Calculated properties

DFT-r2SCAN predicts that BFe3Mn3P2 (P-62m) has a largest atomic moment of 2.95 μB, a magnetisation of 1.72 T, a size of the spin polarisation at Fermi level of 48 % and a lead of parallel spins over the best other order of 36 meV per magnetic atom.
r2SCAN+rVV10 predicts that O9Y4 (P2/m) has a density of 4.98 g/cm³ and a cohesive energy of 6.27 eV/atom.
DFT-r2SCAN predicts that AlTaO4 (I41/a) has a density of 7.86 g/cm³, an energy above competing phases of 58 meV/atom and a cohesive energy of 6.97 eV/atom. Measurements on AlTaO4 (alumotantite, Pbcn) find a density of 7.47 g/cm³.
r2SCANh predicts that Ga11Ge2In12P23 (Pmm2) has a formation energy of -0.40 eV/atom.